r2SCAN+rVV10 run on Ag6InGa8 in R-3, neutral Ga-on-Ag antisite, 30-atom cell, from the pure elements (remark: doubtful: it includes the strain energy of another functional's geometry) finished: E_form = 0.29 eV
r²SCAN run on AgPd₉Pt₂ in P4/mmm, Ag_Pd[0] (site 4 of 4), supercell size: 24 atoms, reference: pure elements finished: E_form = -0.07 eV
HSE06 run on Pt₇Ge in Fm-3m, Pt_Ge[0], 32-atom host supercell, Ge-rich regime (remark: doubtful: it includes the strain energy of another functional's geometry) finished: E_form = 2.42 eV
r²SCAN run on NbCoSr₂O₆ in Fm-3m, Co_Nb[0], supercell size: 40 atoms, reference: pure elements (remark: doubtful) finished: E_form = 9.13 eV
r²SCAN run on Ti₂Si₃ in P6₃/mmc, V_Si[0] (7-fold site), 40-atom host supercell, Si-rich regime finished: E_form = 2.22 eV
GGA-PBEsol run on CuNi₃ in Cmmm, V_Ni[0] (next to 4 Cu and 8 Ni), 32-atom host supercell, Ni-rich regime finished: E_form = 1.51 eV
GGA-PBEsol run on Ga4AlP4As in I-4m2, neutral Al-on-P antisite (next to 2 Al and 2 Ga), 50-atom cell, from the pure elements finished: E_form = 3.78 eV
GGA-PBEsol run on MoO3 in Pnna, neutral O vacancy (next to 1 Mo), 32-atom cell, Mo-rich finished: E_form = 0.67 eV